DFT results

With PET-OMat-S (machine-learned potential), we obtain for Sb on the Si site in trigonal Pd<sub>3</sub>Ni<sub>3</sub>GeSi<sub>2</sub> in P31m (1 in 6) a ΔE<sub>sub</sub> of 1.16 eV. With DFT (PBEsol), we obtain for monoclinic Pb<sub>2</sub>CdSnTe<sub>4</sub> in P2/m a compression modulus of 47 GPa. With DFT (r2SCAN), we obtain for monoclinic GeSi<sub>4</sub>C<sub>5</sub> in C2 a calculated largest E<sub>g</sub> near the Fermi energy of 1.011 eV and a calculated energy gap between occupied and unoccupied states of 1.011 eV. Calculations on a neutral Si-on-Cu antisite defect (next to 6 Cu and 6 Si) in rhombohedral Cu<sub>3</sub>Si<sub>2</sub> in R-3m (35-atom cell, Si-rich) with DFT (LDA) (remark: doubtful: it includes the strain energy of another functional's geometry) yield a defect formation energy of 1.01 eV. Calculations on Hf2Zr2Pt3Au in I4mm with DFT (PBEsol) yield a compression modulus of 152 GPa. Calculations on a neutral Ge vacancy defect in orthorhombic La<sub>5</sub>Ge<sub>2</sub>Te in Fmmm (32-atom cell, from the pure elements) with DFT (PBEsol) yield a defect formation energy of 2.57 eV. Calculations on a neutral Si-on-Mo antisite defect (15-fold site) in monoclinic Mo<sub>9</sub>NiSi<sub>6</sub> in C2 (32-atom cell) with DFT (PBEsol) yield a mean density of states in a window of roughly ±0.4 eV centred on E<sub>F</sub> of 0.620 states/eV per atom. Calculations on monoclinic Sr<sub>2</sub>Pt<sub>2</sub>Al<sub>3</sub> in C2/m with HISS yield a calculated VBM–CBM gap of 0.00 eV. With DFT (r2SCAN), we obtain for hexagonal Hf<sub>3</sub>Co<sub>2</sub>Au<sub>3</sub> (10-10) in P-62m (18.0 Å film) a mean density of states in a window of roughly ±0.2 eV centred on E<sub>F</sub> of 0.575 states/eV per atom. With r2SCAN+rVV10, we obtain for Zr3PTe14 in P1 (close pair) (remark: doubtful: it includes the strain energy of another functional's geometry) a pairwise interaction energy ΔE<sub>int</sub> (positive = repulsive) of -0.363 eV. With optPBE-vdW, we obtain for AlSeO4F in P-1 a calculated largest E<sub>g</sub> near the Fermi energy of 3.851 eV and a calculated energy gap between occupied and unoccupied states of 3.851 eV. Calculations on cubic Fe<sub>12</sub>SiGe<sub>3</sub> in Pm-3m with DFT (PBEsol) yield a formation energy from the elements of -0.22 eV per atom. Calculations on orthorhombic Ba<sub>2</sub>Ti<sub>13</sub>O<sub>22</sub> in Cmce with hybrid DFT (HSE06) (remark: doubtful: the cell isn't fully relaxed) yield a formation energy from the elements of -3.08 eV per atom. With r2SCAN+D3(BJ)-ATM, we obtain for Nb on the Si site (site 2 of 5) in 15R-silicon carbide (1 in 20) a ΔE<sub>sub</sub> of 3.48 eV. With PET-OMAD-S (machine-learned potential), we obtain for tetragonal AgSn (1 0 1) in I4/m (8.9 Å film) a surface energy of 0.55 J/m². With BEEF-vdW, we obtain for a neutral Se interstitial in monoclinic PbCd<sub>5</sub>S<sub>3</sub>Se<sub>3</sub> in Cm (36-atom cell, from the pure elements) (remark: doubtful: it includes the strain energy of another functional's geometry) a defect formation energy of 1.17 eV.